Calculated properties

alpha-Al2O3 [R-3c], Mg on Al's site next to interstitial H, net spin 0 μB at charge 0 and 1 μB at charge -1, in a metastable form at charge 0 by hybrid DFT (HSE06) (remark: one charge is never the lowest (negative U)) -> (-1/0) acceptor level above the valence band 6.38 eV, (-1/0) acceptor level below the conduction band 1.74 eV
In-Ga-Zn oxide (amorphous, 1:4:1 metal atomic ratio), In atom (bonded to 6 O at 2.05 to 2.40 Å), defect-free, quenched sample 5 by DFT (r2SCAN) (remark: such values missed their lab check, which had only other elements; a learned potential made the glass) -> ¹¹⁵In C_Q -285 MHz, quadrupolar asymmetry parameter ηQ 0.35
adsorbed HCOOH splitting into adsorbed HCO and OH on Mo(110) predosed with 2.3 (Cp) per nm², 1.75 nm² cell by optB88-vdW//rev-vdW-DF2 (remark: the same calculation in rev-vdW-DF2 missed its lab check on clean surfaces' barriers) -> energy barrier for the surface reaction from the adsorbed initial state 0.16 eV, Ea of the reverse step, with the products adsorbed apart as the reference 1.45 eV
vacancy-compensated Ba-doped Pca2₁ Hf0.25Zr0.75O2, Ba on 3.12% of cation sites and vacancies on 1.56% of O sites, stress-free, one quasi-random Zr24Hf7BaO63 cell by hybrid DFT (HSE06) (remark: not checked against measurements) -> ε∞ (mean) 4.59
Rh [Fm-3m], solute In on the (111) surface, unreconstructed, with the B step (close-packed, with a triangular microfacet), on the vicinal (332) surface with terraces 12.3 Å wide, one In per 8.0 Å of step, with In as an adatom on the terrace, in an hcp hollow by DFT-PBEsol (remark: converged only to about 0.04 eV) -> change in work function (Φ − Φ_clean) -0.34 eV
breaking of the Ga-N bond in a cluster model of GaN, Ga(OH)2(H2O)-NHGa(OH)2(H2O), on reaction with H2SO4 in the aqueous phase, 3 further explicit waters, etchant at 1 mol/L, its parts already together, a path on which the metal first binds the new group by LC-ωPBE-D3(BJ)/SMD//B3LYP-D4 (remark: this method missed its lab check; includes the metal's uptake of water; the metal may hold too few waters; forms with a further bridge, which can be much lower, were left out) -> reactant-complex free energy at 25 °C, referenced to the free reactants -49.9 kJ mol⁻¹, Gibbs free energy change at 25 °C from the separated reactants to transition state 1 (Ga-O bond-forming step) -31.3 kJ mol⁻¹, ΔG(INT) relative to isolated reactants (bond unbroken, new metal-bound group other than H₂O, T = 25 °C) -73.0 kJ mol⁻¹, Gibbs energy ΔG of the post-reactive complex relative to the reactants at infinite separation (25 °C) -82.3 kJ mol⁻¹
bond scission SiH3N(CH3)2* → SiH2N(CH3)2* + H* on Ru/Si-terminated CsCl-structure RuSi(110) bearing 4.1 coadsorbed N(CH3)2 per nm², 0.97 nm² cell by optB88-vdW//rev-vdW-DF2 (remark: the same calculation in rev-vdW-DF2 missed its lab check on clean surfaces' barriers; the surface itself rearranges; the layer rearranges into a higher form than its reference, and a lower one may exist; a pose with a barely broken bond is lower; an adsorbed state may be short-lived; an earlier saddle may be higher; the top lies below the separated reactants or products) -> energy barrier for the surface reaction from the adsorbed initial state -0.03 eV
solid Fe(C9H10BN6)2 (C9H10BN6 has SMILES c1cnn([BH-](n2cccn2)n2cccn2)c1), molecular crystal, space group P21/c, 4 formula units per primitive cell by r2SCAN+rVV10//rev-vdW-DF2 (remark: the same calculation in rev-vdW-DF2 missed its lab check on differences between like compounds) -> electronic energy change on sublimation (no vibrational terms) 149.4 kJ mol⁻¹, subl. enthalpy (298 K, ΔE_static − 2RT approximation) 144.4 kJ mol⁻¹
SiH3N(CH3)2 on the Si-terminated (10-12) surface of TaSi2 precovered with 7.9 Br/nm², 1.53 nm² cell by RPBE//rev-vdW-DF2 (remark: the same calculation in rev-vdW-DF2 missed its lab check on clean surfaces; the surface itself rearranges; an adsorbed state may be short-lived; it may split as it lands; the layer has a lower arrangement that the search missed; may include a further rebuilding of the surface) -> adsorption energy ΔE_ads (exothermic negative) 0.20 eV
Pca2_1 HfO2 (101) slab in vacuum (8 cation layers), polar axis c, at +1.5% biaxial strain, bare by r2SCAN+rVV10 (remark: not checked against measurements; it may have no barrier to the lower form; only metastable) -> vacuum level of the positively polarized surface relative to the negatively polarized surface -1.61 eV
reaction Al(C2H5)2(Cp)* → Al(C2H5)2* + (Cp)* on Al/Cu-terminated θ-CuAl2(101) by RPBE//rev-vdW-DF2 -> energy barrier for the surface reaction from the adsorbed initial state 0.28 eV, transition-state energy referenced to the vapor-phase reactant 0.34 eV
amorphous form of In2O3, O atom (bonded to 4 In; 3.11 Å from the defect) at an O vacancy holding one H (charge +1; as H on metal; the missing O was bonded to 4 In; nearest metals In at 2.3 Å, In at 2.4 Å, In at 2.5 Å, In at 2.6 Å and In at 3.5 Å) by DFT (r2SCAN) (remark: such values missed their lab check; a learned potential made the glass) -> C_Q(¹⁷O) 1.48 MHz, quadrupolar asymmetry parameter ηQ 0.84
In-Ga-Zn oxide (amorphous, 2:1:3 metal atomic ratio), Zn atom (bonded to 4 O; 3.63 Å from the defect) at interstitial H (charge -1; as H on metal; nearest metals Zn at 1.7 Å, Zn at 1.7 Å, Zn at 2.5 Å, Zn at 2.7 Å and In at 3.0 Å) by LAK on r2SCAN geometries (remark: such values missed their lab check; a learned potential made the glass; usually not the lowest form at this charge; includes a lasting rearrangement of the glass) -> ⁶⁷Zn C_Q -12.7 MHz
α-cristobalite SiO2(101) terminated by 4.9 non-geminal single silanol groups per nm², reaction O-SnCl* + Sb(SiMe3)3 → O-Sn(Sb(SiMe3)2)* + SiMe3Cl (ligand swap with a co-reactant; following O-H* + SnCl2 → O-SnCl* + HCl; the grafted Sn is bonded to one O and one OH of the surface), 1.63 nm² cell by RPBE//r2SCAN+rVV10 (remark: not checked against measurements) -> barrier height referenced to the adsorbed state 1.40 eV, energy of the transition state above the separated reactants 1.42 eV, Ea,rev (from adsorbed products) 0.79 eV
ordered Hf0.5Zr0.5O2 [Pc, No. 7], Sr–Y complex (Sr(Hf)–Y(Hf)), polar orthorhombic phase, Hf and Zr in alternate (001) planes, charge 0, spin 1/2, about C1 symmetry, nucleus: Zr with 7 O at 2.08 to 2.30 Å, 2.11 Å from the atom with the most spin by hybrid DFT (HSE06) (remark: a lower, rearranged state exists) -> ⁹¹Zr quadrupole coupling constant CQ -32.5 MHz, electric field gradient asymmetry parameter 0.45, net unpaired spin inside the atomic Voronoi polyhedron -0.012 electrons, s-projected spin magnetization within the atom's PAW sphere -0.002 electrons, PAW-sphere p spin population of the atom -0.001 electrons, atomic d spin population ρd (PAW sphere) -0.010 electrons
bare Cu(111) slab, C atom (in CH3; bonded to 3 H, and to 3 Cu of the surface) of reacted CdMe2 (split into CH3Cd (on Cu) and CH3 (on Cu)), coverage 1.14 per nm² by PBEsol ΔSCF on r2SCAN+rVV10 geometries (remark: not checked against measurements; other products may be lower) -> core-level C 1s binding-energy shift (relative to C bonded to 3 H and Cd in gaseous CdMe2, after adding the adsorbate-free surface's work function) -0.85 eV
BN [F-43m], recoiling N atom, bonded to 4 B, 184-atom cell at 0 K, kicked along [0.32 -0.48 1], 26° from pointing at a bonded neighbour, on a line that passes 0.6 Å from the N atom 4.4 Å ahead, one trajectory after a recoil of 56.3 eV by RPBE on r2SCAN geometries (remark: not checked against measurements) -> trajectory maximum of E_pot − E_pot(perfect crystal) 45.07 eV
gaseous ZrI, name: zirconium monoiodide by binary-encounter-Bethe (BEB) theory on Hartree-Fock orbitals with an ωB97M-V threshold (remark: not checked against measurements; a ground state's spin is unsure) -> total EI cross section (8 eV) 0.910 Å², total EI cross section (10 eV) 2.22 Å², total EI cross section (12 eV) 4.17 Å², total EI cross section (15 eV) 6.76 Å², total EI cross section (20 eV) 9.58 Å²
the aqueous cleavage of the Si-O bond of Si(OH)3-OB(OH)2 (a cluster model of borosilicate glass) by two HF, 3 further explicit waters, etchant at 1 mol/L, its parts already together, associative path by LC-ωPBE-D3(BJ)/SMD//B3LYP-D4 (remark: this method missed its lab check; in ωB97M-V/SMD it lies below a neighboring minimum, so is no barrier from that side) -> G(TS2) − G(separated reactants) for H transfer at 25 °C 32.9 kJ mol⁻¹
single adatom of Pd at a step of type A (square microfacet) on Re(0001) by transition-state theory on RPBE with r2SCAN+rVV10's prefactor (remark: the same calculation in r2SCAN+rVV10 missed its lab check on barriers; the prefactor is assumed, and may be tenfold off) -> single-path rate of adatom descent at the step via atomic exchange at 25 °C 0.00072 s⁻¹, single-path rate of adatom descent at the step via atomic exchange at 100 °C 0.95 s⁻¹, single-path rate of adatom descent at the step via atomic exchange at 250 °C 3500 s⁻¹, single-path rate of adatom descent at the step via atomic exchange at 400 °C 330000 s⁻¹
hydrogen interstitial close to the amorphous La2O3/amorphous HfO2 interface, 2.6 Å into the amorphous HfO2 from interface 1, bonded to 1 O at charge +1, bonded to 1 Hf + 2 La at charge -1, Fermi level at the VBM of amorphous La2O3, against H2 molecules by DFT (r2SCAN) (remark: one site in one model; the H stays a proton, with its electrons on the stack's own atoms; a charge may be bound only by the small cell; not checked against measurements) -> formation energy (q = 0) 1.76 eV
clean C54-TiSi2(001), surface Ti atom (bonded to 7 Si, and to F of the adsorbate; 0.1 Å above the adsorbate-free surface's top heavy atom) beside reacted SF4 (split into S (on Si and Ti), 3 × F (on Ti) and F (on Si and Ti)), coverage 0.64 per nm² by r2SCAN on r2SCAN+rVV10 geometries (remark: the thin slab distorts; the surface is metastable, as it has a lower form; other products may be lower) -> Ti Bader charge (ground state) 1.50 e, net Bader charge of the core-ionized titanium atom, core-hole charge included 1.09 e
hexagonal La2O3 [P-3m1, No. 164], Al–Sr complex (Al(La)–Sr(La)), charge 0, spin 1/2, about C1 symmetry, nucleus: La with 7 O at 2.33 to 2.70 Å, 2.63 Å from the atom with the most spin by PBEsol on HSE06 geometries (remark: a lower, rearranged state exists) -> net unpaired spin inside the atomic Voronoi polyhedron 0.012 electrons
m-HfO2(001) on a-SiO2, O atom (bonded to 4 Hf at 2.08 to 2.22 Å; 2.6 Å from the defect's centre; 2.4 Å into the monoclinic HfO2 from the interface) at an O vacancy (charge -2; 3.4 Å into the monoclinic HfO2 from the interface) in a stack by r2SCAN ΔSCF on HSE06 geometries (remark: atoms' shifts narrowly missed their lab check; one small model of the interface) -> O 1s BE shift vs. the mean BE inside defect-free m-HfO2 -0.05 eV